DFT results

compound	symmetry	case	method	remark	formation energy E_f [eV]
Ni7GaP2	I4/mmm	neutral Ni vacancy (10-fold site), 50-atom cell, from the pure elements	hybrid DFT (HSE06)	doubtful: it includes the strain energy of another functional's geometry	1.27
Mo3ReS5Se3	Cm	neutral S vacancy (site 1 of 5), 24-atom cell, from the pure elements	rVV10	-	3.20
ZrTi3Zn8	P3m1, No. 156	neutral Ti vacancy (next to 3 Ti, 12 Zn and 1 Zr), 36-atom supercell, referenced to the pure elements	r2SCAN+D3(BJ)-ATM	-	2.71
SnGe5N8	I-4, No. 82	neutral N vacancy (next to 3 Ge), 28-atom supercell, referenced to the pure elements	DFT (r2SCAN)	-	2.76
W2TiSi2C5	R3m, No. 160	neutral Ti-on-W antisite (site 2 of 2), 40-atom supercell, referenced to the pure elements	hybrid DFT (HSE06)	doubtful: it includes the strain energy of another functional's geometry	-2.09
RhPtNi2Ge2	P4mm, No. 99	neutral Rh vacancy, 24-atom supercell, referenced to the pure elements	DFT (r2SCAN)	-	0.90
Ca2VIr3	P63/mmc	neutral Ca vacancy, 36-atom cell, from the pure elements	hybrid DFT (HSE06)	doubtful: it includes the strain energy of another functional's geometry	2.80
Ga3Al3N4P2	P3m1	neutral Ga-on-P antisite (site 1 of 2), 36-atom cell, from the pure elements	SG4	doubtful: it includes the strain energy of another functional's geometry	1.49
Mg6ZnGa	C2/m, No. 12	neutral B interstitial, 32-atom supercell, referenced to the pure elements	DFT (PBEsol)	-	1.03
Y8As3PS4	R-3m, No. 166	neutral As-on-S antisite (site 2 of 2), 32-atom supercell, referenced to the pure elements	hybrid DFT (HSE06)	doubtful: it includes the strain energy of another functional's geometry	0.70
Pt4Si	P4/nmm, No. 129	neutral H interstitial, 40-atom host supercell, Si-rich regime	DFT (r2SCAN)	-	0.41
YScCu	P4/nmm, No. 129	neutral Y-on-Sc antisite, 24-atom supercell, referenced to the pure elements	hybrid DFT (HSE06)	doubtful: it includes the strain energy of another functional's geometry	0.40
Sr2Rh5Zn5	Pmmm	neutral Ar interstitial, 24-atom cell, from the pure elements	SOGGA	doubtful: it includes the strain energy of another functional's geometry	3.92
YInI6	-	neutral I vacancy in a sheet, 32-atom cell, from the pure elements	DFT (PBEsol)	-	1.93
Nb6NiCu	I4/mmm, No. 139	neutral Ni vacancy, 32-atom supercell, referenced to the pure elements	DFT (r2SCAN)	-	2.15
Mo2S2SeTe	R3m	neutral Mo-on-S antisite (site 2 of 2), 24-atom cell, from the pure elements	r2SCAN+rVV10	-	5.44